Relaxed structures from a DFT study of these cases:
- an O vacancy with added 2 H near the interface of amorphous La2O3 on amorphous HfO2
- an O vacancy near the interface of amorphous La2O3 on amorphous HfO2

They can include metastable forms and reference structures, such as a clean host or a free molecule. Learned potentials proposed many of the starting structures, and made any amorphous part.

A periodic cell (H2Hf40La36O133, charge +2), relaxed in r2SCAN:
211
Lattice="11 0 0 0 11 0 0 0 24.8596" pbc="T T T"
La 1.983 9.161 0.112
La 1.238 4.718 0.332
O 4.452 6.166 0.317
O 8.313 2.184 0.374
Hf 9.679 7.118 0.369
O 0.603 7.342 0.879
O 0.708 10.818 0.886
La 7.649 10.556 0.95
La 4.385 1.95 1.13
O 0.339 3.034 1.511
La 7.574 4.364 1.489
O 8.89 8.523 1.474
O 5.923 8.571 1.608
O 9.505 5.629 1.74
O 2.899 8.554 2.074
O 6.021 0.594 2.274
O 3.758 3.806 2.399
La 4.051 6.027 2.885
La 0.75 0.782 2.981
O 3.244 0.84 3.141
O 6.381 5.716 3.08
La 4.565 9.789 3.238
La 0.795 7.962 3.338
O 9.473 0.132 3.419
La 7.698 7.713 3.437
O 8.135 3.441 3.54
La 10.584 4.278 3.662
O 1.576 5.864 3.782
La 7.548 1.206 4.047
O 0.939 2.58 4.545
La 3.426 2.784 4.533
O 9.737 7.834 4.488
O 6.611 9.427 4.536
O 1.111 10.022 4.509
O 3.9 8.124 4.945
O 4.275 4.911 5.097
O 5.729 2.217 5.311
La 6.624 4.481 5.287
La 9.883 10.069 5.69
O 7.322 6.648 5.831
O 9.927 4.359 5.853
O 8.517 0.93 6.244
La 2.672 10.515 6.245
La 2.586 6.413 6.304
O 0.662 7.661 6.521
La 5.66 8.197 6.536
La 9.59 6.554 6.626
O 2.757 1.932 6.798
La 0.364 2.635 6.875
O 5.121 10.437 7.152
O 0.586 10.889 7.227
La 6.577 1.21 7.443
O 1.591 4.57 7.61
O 9.137 8.816 7.649
O 6.451 3.583 7.841
O 3.082 8.743 7.807
O 4.31 5.87 7.883
La 3.938 3.537 8.111
La 0.671 8.866 8.511
O 9.498 5.964 8.993
O 5.911 8.037 9.136
O 0.209 2.477 9.309
O 4.515 1.424 9.438
La 4.423 9.948 9.4
La 7.593 4.742 9.502
O 7.324 0.139 9.627
La 8.065 8.835 9.656
La 0.587 5.008 9.819
La 4.013 6.572 9.991
O 1.737 7.067 9.962
O 2.128 10.3 9.991
La 9.602 0.913 10.249
O 2.829 4.015 10.247
La 2.101 1.487 10.306
O 10.244 9.573 10.423
O 8.459 2.978 10.589
O 5.732 4.146 11.084
La 6.127 1.748 11.283
O 3.927 8.511 11.553
La 1.327 8.797 11.716
O 7.998 5.553 11.945
O 0.046 1.408 12.125
O 3.655 1.432 12.165
O 7.541 9.308 12.188
O 10.811 7.034 12.309
O 0.867 4.582 12.382
O 8.379 1.103 12.491
O 4.307 5.809 12.508
La 3.034 3.784 12.585
La 9.422 3.309 12.826
Hf 6.272 5.08 12.764
La 8.697 7.515 13.063
Hf 4.227 7.709 13.346
O 1.855 10.492 13.343
O 5.887 0.688 13.619
O 2.231 7.472 13.595
Hf 7.722 10.655 13.602
O 6.231 7.159 13.67
Hf 0.77 6.142 13.79
Hf 3.564 0.431 13.929
Hf 0.228 0.538 13.926
O 9.759 9.994 14.07
O 1.761 1.953 14.361
O 4.306 9.522 14.388
O 4.222 2.349 14.628
O 10.566 4.639 14.692
O 10.21 2.082 14.84
O 5.665 4.551 14.787
O 2.357 4.879 14.787
O 7.908 5.841 14.926
O 10.327 7.317 14.974
Hf 6.305 2.249 15.078
H 6.576 4.815 15.103
H 3.53 2.684 15.246
O 7.63 9.032 15.323
O 7.781 0.744 15.504
O 4.433 7.11 15.509
Hf 0.957 3.343 15.569
Hf 6.569 7.2 15.758
O 7.926 3.248 16.028
Hf 9.728 9.009 16.034
O 2.857 10.986 15.995
O 0.016 10.959 16.145
Hf 4.008 4.915 16.154
Hf 9.495 5.597 16.2
O 5.354 0.541 16.388
Hf 3.931 9.125 16.374
O 2.796 3.239 16.617
Hf 9.38 1.476 16.757
O 5.286 3.12 16.905
O 0.384 5.827 16.917
O 8.662 7.307 17.021
O 5.777 8.654 17.11
Hf 6.854 10.433 17.073
O 10.785 2.977 17.191
O 5.914 5.654 17.243
O 2.282 8.404 17.213
Hf 3.789 1.537 17.396
O 8.832 10.409 17.431
O 3.328 5.972 17.649
Hf 1.457 10.366 17.559
O 10.874 8.943 17.722
Hf 7.051 3.705 17.841
O 8.718 4.921 18
O 7.811 1.78 18.13
O 1.865 1.347 18.159
O 3.626 10.38 18.224
Hf 1.413 6.621 18.346
O 10.113 1.065 18.95
O 1.469 4.559 19.026
Hf 4.839 6.26 19.009
O 6.298 10.351 19.007
O 4.636 1.693 19.231
Hf 0.616 2.706 19.157
Hf 8.891 6.506 19.242
O 8.519 8.487 19.27
Hf 9.88 10.001 19.326
O 0.95 10.29 19.572
O 6.85 6.525 19.662
O 10.862 6.969 19.682
O 7.059 3.418 19.833
O 4.487 4.551 19.849
Hf 4.514 10.765 20.017
O 2.794 6.649 20.107
O 4.81 8.008 20.058
Hf 6.725 8.634 20.18
Hf 8.454 1.862 20.345
O 9.966 3.288 20.287
O 1.754 2.644 20.849
O 8.543 10.781 20.774
Hf 5.307 2.866 20.854
Hf 2.461 4.694 20.869
O 3.18 9.653 21.172
O 9.074 5.852 21.286
O 10.362 9.125 21.267
O 5.801 9.971 21.446
O 0.661 5.228 21.505
Hf 1.244 9.947 21.494
O 6.759 1.685 21.637
O 4.167 1.058 21.697
O 7.598 7.948 21.828
Hf 3.645 7.649 21.874
Hf 10.836 7.038 21.972
O 3.761 3.513 22.055
Hf 10.139 4.041 22.279
O 6.151 4.246 22.312
O 9.124 2.2 22.389
O 1.564 8.121 22.439
Hf 7.38 5.949 22.529
O 3.005 5.855 22.621
Hf 8.597 9.584 22.557
O 1.112 0.454 22.687
O 5.403 6.689 22.689
Hf 2.51 2.022 22.836
Hf 5.026 10.713 23.176
O 0.678 3.145 23.365
O 8.428 4.391 23.431
O 9.732 8.111 23.406
Hf 7.305 2.56 23.515
Hf 4.536 4.774 23.652
O 10.618 5.755 23.663
O 4.136 8.818 23.67
O 6.727 9.435 23.868
O 9.083 10.775 23.97
O 3.381 0.579 24.151
O 6.09 0.994 24.218
O 3.099 3.396 24.394
O 7.444 6.624 24.471
La 10.515 1.45 24.584
Hf 5.714 7.754 24.682
O 5.883 3.628 24.769

A periodic cell (H2Hf40La36O133, charge +2), relaxed in r2SCAN:
211
Lattice="11 0 0 0 11 0 0 0 24.8596" pbc="T T T"
La 1.909 9.21 0.059
O 4.456 6.159 0.347
Hf 9.633 7.095 0.295
O 8.248 2.219 0.385
La 1.239 4.817 0.417
La 7.625 10.613 0.85
O 0.678 10.877 0.843
O 0.527 7.41 0.877
La 4.47 1.943 1.103
O 8.845 8.585 1.314
O 0.321 3.031 1.517
La 7.392 4.37 1.564
O 5.894 8.524 1.6
O 9.337 5.687 1.734
O 2.853 8.643 2.042
O 6.031 0.503 2.282
O 4.58 3.735 2.559
La 4.161 6.011 2.917
La 0.818 0.725 2.961
O 1.664 5.592 3.008
O 3.281 0.856 3.082
La 7.849 7.778 3.232
La 4.571 9.759 3.192
O 6.506 5.864 3.314
La 0.943 7.826 3.333
O 9.525 0.072 3.426
O 8.135 3.405 3.538
La 10.562 4.178 3.565
La 7.594 1.158 4.016
O 1.02 2.546 4.494
La 3.521 2.746 4.524
O 9.798 7.711 4.452
O 1.209 9.935 4.456
O 6.703 9.321 4.566
O 3.942 8.022 4.889
O 4.239 4.93 5.188
O 5.793 2.149 5.311
La 6.615 4.399 5.311
La 9.956 10.01 5.644
O 10.082 4.294 5.812
O 8.546 0.847 6.195
La 2.728 10.419 6.226
La 5.804 8.187 6.438
O 0.834 7.541 6.457
O 7.281 6.247 6.619
La 2.801 6.372 6.58
La 9.727 6.451 6.628
O 2.857 1.834 6.701
La 0.481 2.573 6.834
O 0.687 10.793 7.144
O 5.162 10.316 7.167
La 6.625 1.133 7.422
O 9.275 8.795 7.609
O 1.662 4.493 7.682
O 3.198 8.51 7.832
O 6.398 3.456 7.871
O 4.476 5.617 8.209
La 3.888 3.328 8.281
La 0.727 8.798 8.503
O 9.407 6.039 8.915
La 7.055 5.389 8.951
O 6.152 7.894 9.093
O 0.365 2.296 9.282
La 4.488 9.717 9.412
O 7.455 0.184 9.543
O 4.446 1.237 9.523
La 8.217 8.859 9.63
La 0.35 4.837 9.879
O 1.542 6.986 10.004
O 2.227 10.142 9.976
La 3.707 6.306 10.217
La 9.641 1.005 10.267
O 10.354 9.728 10.348
O 2.748 3.906 10.437
La 2.116 1.297 10.556
O 9.219 3.601 10.649
O 5.777 4.142 10.909
H 8.683 4.378 10.925
La 6.031 1.746 11.266
O 3.914 8.354 11.561
O 7.837 5.811 11.731
La 1.282 8.838 11.79
O 8.286 1.325 12.203
O 0.112 1.365 12.246
O 3.779 1.499 12.298
O 7.739 9.563 12.276
O 10.74 7.128 12.391
O 0.791 4.647 12.451
Hf 6.261 5.048 12.602
O 4.248 5.676 12.571
La 2.871 3.678 12.85
La 9.684 3.236 13.046
La 8.589 7.616 13.096
O 2.021 10.672 13.242
Hf 4.199 7.609 13.388
O 6.001 0.718 13.592
O 2.174 7.5 13.63
Hf 8.061 10.977 13.616
O 6.204 7.14 13.662
Hf 0.693 6.193 13.842
Hf 3.86 0.357 14.009
O 9.887 9.892 14.13
Hf 0.436 0.555 14.171
O 4.368 9.404 14.402
O 9.593 1.492 14.573
O 1.293 2.334 14.622
O 5.691 4.532 14.728
O 10.585 4.592 14.79
O 4.163 2.149 14.924
O 2.419 5 14.89
O 7.883 5.825 14.943
Hf 6.241 2.337 14.989
H 6.622 4.852 14.975
O 10.273 7.244 15.041
O 7.626 8.97 15.413
O 4.433 7.057 15.517
O 7.51 0.748 15.635
Hf 6.527 7.17 15.762
O 2.688 10.921 15.872
O 8.005 3.285 16.014
Hf 1.114 3.737 16.039
Hf 9.701 8.95 16.069
O 10.976 0.042 16.218
Hf 4.107 4.909 16.176
Hf 9.417 5.505 16.22
O 5.112 0.126 16.371
Hf 3.918 9.126 16.401
Hf 9.275 1.449 16.706
O 5.4 3.024 16.883
O 2.901 3.441 16.908
O 0.434 5.697 16.895
Hf 6.799 10.307 17.034
O 8.695 7.245 17.086
Hf 3.75 1.557 17.206
O 10.639 2.945 17.172
O 2.237 8.389 17.213
O 5.728 8.514 17.196
O 5.925 5.604 17.251
O 8.796 10.424 17.42
O 3.343 6.018 17.648
Hf 1.431 10.374 17.566
O 10.848 8.954 17.737
Hf 7.08 3.666 17.85
O 1.823 1.407 18.032
O 8.724 4.902 18.059
O 7.832 1.801 18.177
O 3.501 10.377 18.214
Hf 1.422 6.639 18.339
O 10.075 1.075 19.045
O 1.404 4.523 19.008
Hf 4.828 6.254 19.009
O 6.219 10.353 18.97
O 4.578 1.714 19.142
Hf 0.557 2.654 19.19
Hf 8.86 6.54 19.225
O 8.457 8.522 19.252
Hf 9.832 10.031 19.32
O 10.842 6.98 19.645
O 0.913 10.361 19.566
O 6.825 6.525 19.685
O 7.004 3.429 19.845
O 4.418 4.562 19.864
Hf 4.446 10.816 19.952
O 2.706 6.652 20.089
O 4.759 7.975 20.074
Hf 6.66 8.658 20.16
O 9.924 3.316 20.304
Hf 8.416 1.881 20.351
O 1.707 2.626 20.849
Hf 5.239 2.859 20.817
Hf 2.413 4.685 20.848
O 8.471 10.784 20.765
O 3.133 9.671 21.134
O 10.333 9.141 21.23
O 9.058 5.901 21.285
O 5.725 9.995 21.4
O 0.624 5.239 21.489
Hf 1.211 9.982 21.477
O 6.706 1.704 21.642
O 4.116 1.083 21.655
O 7.531 7.982 21.812
Hf 10.812 7.053 21.935
Hf 3.591 7.67 21.855
O 3.705 3.516 22.072
Hf 10.118 4.062 22.281
O 6.094 4.273 22.269
O 9.097 2.22 22.401
O 1.525 8.153 22.428
Hf 7.328 5.965 22.47
Hf 8.572 9.595 22.517
O 2.961 5.869 22.604
O 1.084 0.464 22.7
O 5.344 6.712 22.689
Hf 2.46 2.048 22.869
Hf 4.986 10.739 23.128
O 0.667 3.166 23.365
O 8.389 4.428 23.384
O 9.699 8.114 23.353
Hf 7.272 2.606 23.486
Hf 4.496 4.796 23.628
O 4.088 8.846 23.645
O 10.615 5.776 23.669
O 6.677 9.467 23.835
O 9.072 10.81 23.907
O 3.359 0.608 24.126
O 6.057 1.011 24.204
O 7.396 6.648 24.418
O 3.084 3.449 24.474
La 10.47 1.512 24.586
Hf 5.676 7.771 24.634
O 5.869 3.65 24.708

A periodic cell (H2Hf40La36O133, charge +2), relaxed in r2SCAN:
211
Lattice="11 0 0 0 11 0 0 0 24.8596" pbc="T T T"
La 1.965 9.249 0.061
O 4.437 6.201 0.306
Hf 9.642 7.161 0.305
O 8.259 2.225 0.361
La 1.146 4.815 0.451
O 0.54 7.496 0.823
La 7.614 10.596 0.906
O 0.716 10.883 0.889
La 4.454 1.966 1.125
La 7.535 4.415 1.409
O 8.832 8.553 1.426
O 0.304 2.985 1.557
O 9.536 5.607 1.614
O 5.904 8.624 1.564
O 2.886 8.616 2.049
O 6.054 0.595 2.329
O 4.363 3.729 2.561
La 4.053 6.019 2.788
O 1.576 5.622 2.937
La 0.803 0.771 2.994
O 6.439 5.859 3.04
O 3.281 0.858 3.196
La 4.575 9.794 3.222
La 0.874 7.882 3.266
O 9.48 0.174 3.426
La 7.769 7.79 3.394
O 8.112 3.494 3.49
La 10.575 4.192 3.599
La 7.589 1.247 4.071
O 9.825 7.751 4.424
O 1.127 9.952 4.465
O 1.025 2.585 4.55
La 3.497 2.779 4.59
O 6.692 9.46 4.588
O 3.918 8.211 4.989
La 6.559 4.593 5.051
O 4.175 5.074 5.053
O 5.827 2.368 5.504
La 9.924 10.026 5.663
O 10.078 4.298 5.849
O 7.371 6.584 5.88
O 8.615 0.909 6.235
La 2.696 10.399 6.222
O 0.809 7.506 6.486
La 5.773 8.25 6.507
La 2.795 6.374 6.583
La 9.681 6.473 6.6
O 2.807 1.822 6.733
La 0.459 2.571 6.902
O 5.089 10.399 7.174
O 0.635 10.766 7.17
La 6.677 1.099 7.46
O 9.219 8.756 7.64
O 1.692 4.482 7.732
O 3.19 8.465 7.884
O 4.608 5.507 8.119
La 3.88 3.277 8.343
La 0.693 8.782 8.513
O 6.463 3.035 8.736
O 9.448 5.931 8.911
O 6.03 7.941 9.099
O 0.328 2.324 9.421
La 7.326 5.076 9.412
La 4.416 9.818 9.43
O 7.414 0.063 9.576
O 4.317 1.197 9.621
La 8.138 8.728 9.689
La 0.485 4.883 9.93
O 1.662 6.981 10.005
O 2.128 10.199 9.995
La 3.922 6.471 10.078
La 9.632 0.859 10.296
O 2.871 3.943 10.434
O 10.304 9.584 10.374
La 2.096 1.324 10.743
O 8.989 3.511 10.688
La 6.086 1.819 11.1
O 5.912 4.139 11.244
H 8.242 3.652 11.305
O 7.687 6.15 11.597
O 3.928 8.503 11.586
La 1.286 8.822 11.776
O 8.301 1.322 12.233
O 0.074 1.172 12.305
O 10.781 7.032 12.34
O 7.851 9.593 12.292
O 3.856 1.614 12.374
O 4.369 5.846 12.428
O 0.912 4.58 12.453
La 3.168 3.84 12.836
H 6.076 10.24 12.814
Hf 6.396 5.229 12.851
La 9.914 3.131 13.029
La 8.691 7.675 13.094
O 5.933 0.116 13.227
O 2.073 10.699 13.199
Hf 4.183 7.654 13.372
O 2.173 7.501 13.609
Hf 8.189 0.011 13.675
O 6.212 7.285 13.69
Hf 0.731 6.149 13.831
Hf 3.877 0.325 13.993
O 9.96 9.876 14.171
Hf 0.538 0.497 14.292
O 5.333 4.494 14.548
O 4.297 9.385 14.455
O 9.627 1.449 14.64
O 1.275 2.344 14.601
O 10.588 4.576 14.772
O 7.898 5.876 14.784
O 2.387 5.045 14.898
O 4.405 1.974 14.99
O 10.317 7.236 15.037
Hf 6.365 2.689 15.079
O 7.648 9.033 15.401
O 7.363 0.864 15.52
O 4.442 7.058 15.516
Hf 6.563 7.163 15.744
O 2.613 10.951 15.84
Hf 1.131 3.751 16.031
O 8.061 3.438 16.078
Hf 9.695 8.91 16.094
Hf 4.141 4.942 16.152
Hf 9.361 5.468 16.154
O 10.979 0.059 16.288
Hf 3.922 9.079 16.429
O 5.039 10.989 16.425
Hf 9.281 1.476 16.747
O 2.946 3.402 16.801
O 5.441 3.156 16.916
O 0.379 5.674 16.909
O 8.628 7.224 17.012
Hf 6.782 10.306 16.991
Hf 3.776 1.541 17.177
O 10.668 2.922 17.176
O 5.949 5.644 17.233
O 2.191 8.388 17.213
O 5.758 8.494 17.195
O 8.777 10.474 17.385
Hf 1.434 10.37 17.594
O 3.332 6.049 17.653
O 10.816 8.952 17.768
O 1.865 1.416 18.045
Hf 7.096 3.763 17.958
O 8.772 4.927 18.08
O 7.812 1.867 18.169
O 3.472 10.35 18.234
Hf 1.415 6.622 18.316
O 6.228 10.349 18.947
O 10.043 1.09 19.024
O 1.433 4.495 18.986
Hf 4.818 6.266 18.998
O 4.615 1.712 19.116
Hf 0.577 2.64 19.192
Hf 8.882 6.55 19.239
O 8.456 8.527 19.203
Hf 9.816 10.046 19.323
O 0.885 10.409 19.58
O 6.83 6.514 19.667
O 10.856 6.972 19.654
O 4.439 4.557 19.848
O 7.035 3.454 19.92
Hf 4.452 10.814 19.939
O 2.711 6.65 20.084
O 4.761 7.984 20.057
Hf 6.665 8.658 20.135
O 9.941 3.301 20.317
Hf 8.422 1.882 20.368
Hf 5.226 2.853 20.821
Hf 2.418 4.691 20.841
O 8.465 10.788 20.772
O 1.707 2.623 20.864
O 3.123 9.672 21.114
O 10.328 9.141 21.22
O 9.056 5.89 21.278
O 5.725 9.988 21.385
O 0.627 5.225 21.483
Hf 1.204 9.984 21.481
O 4.108 1.084 21.638
O 6.682 1.681 21.649
Hf 3.6 7.681 21.842
O 7.552 7.978 21.78
Hf 10.822 7.051 21.941
O 3.701 3.516 22.068
Hf 10.114 4.061 22.287
O 6.084 4.268 22.285
O 9.073 2.215 22.399
O 1.529 8.158 22.43
Hf 7.327 5.968 22.469
Hf 8.553 9.601 22.532
O 2.976 5.877 22.577
O 1.086 0.453 22.724
O 5.361 6.729 22.676
Hf 2.446 2.061 22.877
Hf 5.002 10.762 23.113
O 9.688 8.118 23.345
O 0.638 3.153 23.378
O 8.378 4.425 23.402
Hf 7.252 2.595 23.48
Hf 4.477 4.801 23.631
O 10.608 5.789 23.649
O 4.113 8.872 23.626
O 6.706 9.474 23.812
O 9.084 10.771 23.957
O 3.373 0.625 24.122
O 6.064 1.007 24.225
O 7.408 6.658 24.422
O 3.058 3.468 24.466
La 10.469 1.482 24.604
Hf 5.691 7.797 24.63
O 5.853 3.655 24.725

A periodic cell (H2Hf40La36O133, charge +1, net moment 1 μB), relaxed in r2SCAN:
211
Lattice="11 0 0 0 11 0 0 0 24.8596" pbc="T T T"
La 1.902 9.226 0.056
Hf 9.637 7.11 0.3
O 8.243 2.225 0.385
La 1.245 4.831 0.413
O 4.456 6.164 0.351
La 7.627 10.622 0.848
O 0.67 10.893 0.838
O 0.526 7.43 0.891
La 4.473 1.953 1.095
O 8.835 8.595 1.321
O 0.315 3.048 1.513
La 7.4 4.379 1.547
O 5.886 8.518 1.612
O 9.341 5.7 1.739
O 2.85 8.662 2.037
O 6.028 0.505 2.274
O 4.587 3.745 2.555
La 4.17 6.025 2.911
La 0.817 0.738 2.954
O 1.672 5.599 3.001
O 3.277 0.874 3.059
La 7.853 7.782 3.243
La 4.568 9.773 3.187
O 6.514 5.866 3.292
O 9.531 0.073 3.418
La 0.962 7.835 3.351
O 8.143 3.403 3.522
La 10.559 4.197 3.56
La 7.596 1.154 4.009
O 1.014 2.564 4.481
La 3.52 2.758 4.508
O 9.809 7.718 4.453
O 1.227 9.954 4.453
O 6.703 9.34 4.56
O 3.951 8.016 4.862
O 4.244 4.933 5.181
O 5.784 2.131 5.277
La 6.622 4.389 5.285
La 9.976 10.027 5.646
O 10.069 4.315 5.811
O 8.56 0.865 6.184
La 2.747 10.438 6.23
O 0.851 7.546 6.436
La 5.802 8.199 6.428
O 7.29 6.27 6.554
La 2.815 6.377 6.585
La 9.738 6.476 6.639
O 2.854 1.843 6.683
La 0.474 2.594 6.824
O 0.708 10.8 7.147
O 5.174 10.326 7.159
La 6.634 1.132 7.422
O 9.305 8.803 7.579
O 1.667 4.501 7.662
O 6.395 3.476 7.77
O 3.227 8.525 7.806
O 4.485 5.624 8.198
La 3.889 3.33 8.251
La 0.761 8.798 8.502
La 7.032 5.389 8.878
O 9.371 6.122 8.953
O 6.184 7.878 9.088
O 0.362 2.315 9.241
La 4.521 9.709 9.424
O 7.476 0.132 9.482
O 4.455 1.257 9.488
La 8.265 8.854 9.623
La 0.346 4.84 9.904
O 1.558 6.962 9.977
O 2.268 10.125 9.963
La 9.621 1.028 10.247
La 3.725 6.253 10.249
O 10.392 9.746 10.313
O 2.768 3.861 10.421
La 2.094 1.299 10.499
O 9.201 3.557 10.536
O 5.879 4.266 10.797
H 8.653 4.293 10.887
La 5.954 1.796 11.306
O 3.932 8.325 11.556
La 1.294 8.834 11.79
O 8.244 1.312 12.15
O 0.098 1.363 12.201
O 8.089 5.418 12.173
O 3.708 1.396 12.274
O 7.745 9.509 12.278
O 0.78 4.664 12.417
O 10.738 7.161 12.382
O 4.211 5.645 12.579
Hf 6.228 4.924 12.654
La 2.881 3.61 12.884
La 9.526 3.327 13.021
La 8.583 7.549 13.15
O 1.967 10.61 13.295
Hf 4.197 7.568 13.386
O 5.966 0.688 13.558
O 2.174 7.479 13.614
Hf 8.024 10.98 13.581
O 6.201 7.087 13.662
Hf 0.689 6.176 13.813
Hf 3.822 0.315 14.008
Hf 0.369 0.575 14.109
O 9.839 9.904 14.139
O 4.36 9.373 14.412
O 9.551 1.524 14.528
O 1.304 2.299 14.619
O 5.731 4.564 14.791
O 10.586 4.584 14.785
O 4.118 2.099 14.938
Hf 6.204 2.375 14.891
O 2.421 4.973 14.89
H 6.664 4.887 15.049
O 10.284 7.244 15.035
O 7.879 5.858 15.089
O 4.404 7.036 15.52
O 7.625 8.914 15.476
O 7.479 0.735 15.606
Hf 6.472 7.152 15.776
O 2.698 10.896 15.899
O 8.039 3.283 16.028
Hf 1.11 3.705 16.013
Hf 9.711 8.953 16.077
O 10.967 0.07 16.196
Hf 4.095 4.895 16.196
Hf 9.457 5.491 16.268
O 5.101 0.083 16.397
Hf 3.907 9.122 16.42
Hf 9.246 1.464 16.651
O 5.382 3.023 16.863
O 2.885 3.437 16.923
O 0.474 5.684 16.899
Hf 6.802 10.293 17.026
Hf 3.754 1.549 17.189
O 10.63 2.952 17.174
O 8.854 7.249 17.171
O 2.227 8.385 17.235
O 5.708 8.492 17.225
O 5.913 5.606 17.282
O 8.799 10.446 17.418
Hf 1.423 10.397 17.556
O 3.346 6.014 17.669
O 10.853 9.001 17.748
Hf 7.075 3.646 17.82
O 1.817 1.416 18.03
O 8.706 4.902 18.087
O 7.84 1.794 18.174
O 3.485 10.376 18.24
Hf 1.431 6.641 18.347
O 1.403 4.534 19.033
Hf 4.837 6.262 19.022
O 6.217 10.353 18.971
O 10.079 1.092 19.103
O 4.581 1.72 19.141
Hf 0.554 2.663 19.19
Hf 8.869 6.559 19.223
O 8.454 8.545 19.27
Hf 9.833 10.053 19.323
O 0.918 10.378 19.573
O 6.831 6.542 19.708
O 10.852 6.996 19.661
O 6.995 3.427 19.831
O 4.415 4.574 19.881
Hf 4.449 10.825 19.951
O 2.707 6.662 20.107
O 4.758 7.984 20.089
Hf 6.66 8.67 20.171
Hf 8.419 1.898 20.343
O 9.922 3.344 20.311
Hf 5.24 2.865 20.809
O 8.462 10.798 20.776
O 1.706 2.632 20.855
Hf 2.412 4.691 20.857
O 10.333 9.158 21.237
O 3.14 9.684 21.157
O 9.066 5.914 21.308
O 5.729 10.008 21.41
O 0.629 5.253 21.508
Hf 1.213 9.996 21.476
O 6.706 1.717 21.644
O 4.114 1.093 21.659
O 7.533 7.996 21.83
Hf 10.813 7.067 21.939
Hf 3.588 7.678 21.86
O 3.708 3.524 22.078
Hf 10.114 4.079 22.283
O 6.099 4.283 22.268
O 9.098 2.235 22.405
O 1.526 8.166 22.433
Hf 7.33 5.977 22.472
Hf 8.578 9.609 22.514
O 2.958 5.878 22.622
O 1.08 0.476 22.704
O 5.343 6.719 22.696
Hf 2.459 2.057 22.868
Hf 4.979 10.744 23.13
O 0.669 3.18 23.367
O 8.387 4.438 23.396
O 9.711 8.134 23.364
Hf 7.269 2.614 23.478
Hf 4.498 4.806 23.625
O 10.615 5.789 23.685
O 4.085 8.851 23.658
O 6.669 9.477 23.849
O 9.068 10.825 23.908
O 3.353 0.614 24.13
O 6.053 1.021 24.199
O 7.397 6.658 24.422
O 3.084 3.457 24.478
La 10.466 1.53 24.581
Hf 5.676 7.778 24.64
O 5.869 3.658 24.706
